1. Sc solute at the Σ9(221)[1-10] STGB in bcc Mo, energetically preferred site, 0.89 nm² of boundary area per solute atom: DFT (r2SCAN) distance from the Sc solute to the nearest Mo atom 2.80 Å, Bader charge of the scandium solute 1.49 e, scandium solute atomic volume from Voronoi analysis 19.9 Å³